Calculations on Na3Sr3Sb2Bi (space group P-62m) with PET-OMat-S (machine-learned potential) yield an elastic tensor component C44 of 22.16 GPa, a Poisson's ratio (Voigt–Reuss–Hill average) of 0.244, a longitudinal wave speed cL in a polycrystal of 3.369 km/s, a vt (polycrystal) of 1.962 km/s and a Debye temperature from elastic constants of 202.1 K.
Calculations on MoPt4 (space group I4/m) with PET-MAD-S 1.6 (machine-learned potential) yield an elastic tensor component C44 of 133.4 GPa, a Poisson's ratio (Voigt–Reuss–Hill average) of 0.307, a longitudinal wave speed cL in a polycrystal of 4.520 km/s, a vt (polycrystal) of 2.384 km/s and a Debye temperature from elastic constants of 320.2 K.
Calculations on AlB2-type YB2 with PET-OMat-S (machine-learned potential) yield an elastic tensor component C44 of 163.5 GPa, a Poisson's ratio (Voigt–Reuss–Hill average) of 0.130, a longitudinal wave speed cL in a polycrystal of 8.271 km/s, a vt (polycrystal) of 5.395 km/s and a Debye temperature from elastic constants of 767.2 K.
Calculations on CdScPdNi (space group F-43m) with r2SCAN meta-GGA yield an elastic tensor component C44 of 58.85 GPa and a Poisson's ratio (Voigt–Reuss–Hill average) of 0.403.
With MACE-MPA-0 (machine-learned potential), we obtain for CrIr (space group P4/mmm) (on the lattice of VIr) an elastic tensor component C44 of 172.9 GPa, a Poisson's ratio (Voigt–Reuss–Hill average) of 0.171, a longitudinal wave speed cL in a polycrystal of 5.193 km/s, a vt (polycrystal) of 3.272 km/s and a Debye temperature from elastic constants of 446.8 K.
Calculations on V5NiSi2 (space group P-4m2) with PET-OMat-S (machine-learned potential) yield an elastic tensor component C44 of 60.96 GPa, a Poisson's ratio (Voigt–Reuss–Hill average) of 0.321, a longitudinal wave speed cL in a polycrystal of 6.771 km/s, a vt (polycrystal) of 3.476 km/s and a Debye temperature from elastic constants of 496.7 K.
Calculations on CaAl2ZrO6 (space group R3) with MACE-MPA-0+D3(BJ) (machine-learned potential) yield an elastic tensor component C44 of 87.59 GPa, a Poisson's ratio (Voigt–Reuss–Hill average) of 0.244, a longitudinal wave speed cL in a polycrystal of 7.861 km/s, a vt (polycrystal) of 4.577 km/s and a Debye temperature from elastic constants of 696.6 K.
With SevenNet-l3i5 (machine-learned potential), we obtain for SrPtTeO6 (space group P312) an elastic tensor component C44 of 38.26 GPa, a Poisson's ratio (Voigt–Reuss–Hill average) of 0.321, a longitudinal wave speed cL in a polycrystal of 4.788 km/s, a vt (polycrystal) of 2.457 km/s and a Debye temperature from elastic constants of 334.2 K.
Calculations on SrIr2O6 (space group P-31m) with MACE-MPA-0 (machine-learned potential) yield an elastic tensor component C44 of 26.31 GPa, a Poisson's ratio (Voigt–Reuss–Hill average) of 0.339, a longitudinal wave speed cL in a polycrystal of 4.138 km/s, a vt (polycrystal) of 2.045 km/s and a Debye temperature from elastic constants of 279.4 K.
Calculations on ScNiLiAl (space group F-43m) with BEEF-vdW yield an elastic tensor component C44 of 60.15 GPa, a Poisson's ratio (Voigt–Reuss–Hill average) of 0.256, a longitudinal wave speed cL in a polycrystal of 6.390 km/s, a vt (polycrystal) of 3.658 km/s and a Debye temperature from elastic constants of 492.4 K.
With SevenNet-0 (machine-learned potential), we obtain for YSc2InAs (space group P4/mmm) an elastic tensor component C44 of 3.83 GPa and a Poisson's ratio (Voigt–Reuss–Hill average) of 0.374.
Calculations on Rb2TiCl5 (space group P4/mmm) with SevenNet-l3i5 (machine-learned potential) yield an elastic tensor component C44 of 2.58 GPa, a Poisson's ratio (Voigt–Reuss–Hill average) of 0.321, a longitudinal wave speed cL in a polycrystal of 2.574 km/s, a vt (polycrystal) of 1.321 km/s and a Debye temperature from elastic constants of 137.9 K.
With PET-OMat-S (machine-learned potential), we obtain for LaPtPb2Si (space group I4mm) an elastic tensor component C44 of 19.13 GPa, a Poisson's ratio (Voigt–Reuss–Hill average) of 0.381, a longitudinal wave speed cL in a polycrystal of 3.046 km/s, a vt (polycrystal) of 1.337 km/s and a Debye temperature from elastic constants of 153.3 K.
With PET-OMat-S (machine-learned potential), we obtain for Sc4GaC2Sb (space group P-6m2) an elastic tensor component C44 of 51.20 GPa, a Poisson's ratio (Voigt–Reuss–Hill average) of 0.221, a longitudinal wave speed cL in a polycrystal of 6.062 km/s, a vt (polycrystal) of 3.627 km/s and a Debye temperature from elastic constants of 457.8 K.
With SevenNet-0 (machine-learned potential), we obtain for Sc6CoSe2 (space group P-62m) an elastic tensor component C44 of 31.27 GPa, a Poisson's ratio (Voigt–Reuss–Hill average) of 0.350, a longitudinal wave speed cL in a polycrystal of 5.126 km/s, a vt (polycrystal) of 2.460 km/s and a Debye temperature from elastic constants of 305.6 K.
With PET-OMat-S (machine-learned potential), we obtain for In2BiSe (space group P4/mmm) an elastic tensor component C44 of 10.56 GPa, a Poisson's ratio (Voigt–Reuss–Hill average) of 0.323, a longitudinal wave speed cL in a polycrystal of 3.017 km/s, a vt (polycrystal) of 1.543 km/s and a Debye temperature from elastic constants of 167.2 K.